Simulation summary

We ran PBEsol ΔSCF on r2SCAN+rVV10 geometries on an N atom (in C4H12NSi; bonded to 2 C and Si, and to Zn of the surface) of the adsorbed product of the step SiH2(NEt2)2 → SiH2(NEt2)* + NEt2* on bare w-ZnO(10-10) (at a coverage of 0.75/nm²) (remark: not checked against measurements; the product may have lower forms) and found that its core-level N 1s binding-energy shift (relative to N bonded to 2 C and Si in gaseous SiH2(NEt2)2) is 1.02 eV.
When SiHI2 on the Si/Ti-terminated C54 TiSi2(131) surface (a < b < c setting) is calculated with rev-vdW-DF2 (remark: some starts fell apart, so it may be short-lived), the net Bader charge on the adsorbate is -0.73 e, the work function change on adsorption (one adsorbate per 1.11 nm²) is 0.24 eV and the highest harmonic wavenumber of the adsorbate is 2067 cm-1.